DFT results

formula & space group & system & functional & remark & substitution energy [eV] \\
\hline
Ti$_{3}$TaSi$_{4}$ & Pmmm & niobium incorporated on the tantalum sublattice, sublattice concentration 1/4 & vdW-DF-C09 & doubtful: it includes the strain energy of another functional's geometry & -0.2 \\
Ni$_{6}$PtFe & Fm$\bar{3}$m & cobalt incorporated on the platinum sublattice, sublattice concentration 1/4 & GGA-PBEsol & - & 0.2 \\
SnSSe & P3m1 & bismuth incorporated on the selenium sublattice, (0001)-oriented, in-plane biaxial strain of -1.2%, 1 of 9 sites doped & PBE+D3(BJ) & doubtful & 1.6 \\
marshite (copper monoiodide) & - & bromine incorporated on the iodine sublattice, sublattice concentration 1/16 & GGA-PBEsol & - & 0.0 \\
zinc telluride & F$\bar{4}$3m & arsenic incorporated on the tellurium sublattice, sublattice concentration 1/16 & SevenNet-0 (machine-learned potential) & - & 0.9 \\
boron nitride & P$\bar{6}$m2 & oxygen incorporated on the nitrogen sublattice (site 1 of 2), sublattice concentration 1/24 & r2SCAN+rVV10 & - & 1.6 \\
SnGeSi2O8 & P1 & B substituting for Si (site 2 of 2), 1 in 4 & LDA & doubtful: it includes the strain energy of another functional's geometry & 3.5 \\
InSc$_{2}$N$_{3}$ & P$\bar{3}$m1 & carbon incorporated on the nitrogen sublattice (next to 3 In and 3 Sc), sublattice concentration 1/12 & GGA-PBEsol & - & 3.6 \\
ZrPCl & P3m1 & sulfur incorporated on the chlorine sublattice, (0001)-oriented, in-plane biaxial strain of +2.4%, 1 of 9 sites doped & MACE-MPA-0 (machine-learned potential) & doubtful: it includes the strain energy of another functional's geometry & 0.8 \\
caesium cadmium fluoride & R$\bar{3}$m & barium incorporated on the cesium sublattice, +3% biaxial strain in the (111) plane (indexed on the ordered cell), 1 in 8 & r²SCAN & doubtful: it includes the strain energy of another functional's geometry & -1.2 \\
ZrTa5C6 & P-3m1 & N substituting for C (site 1 of 3), 1 in 24 & PET-MAD-S 1.6 (machine-learned potential) & - & -1.5 \\
BiSb3Se2Te4 & Cm & As substituting for Te (site 1 of 4), 1 in 12 & PBE+D3(BJ) & doubtful & 0.8 \\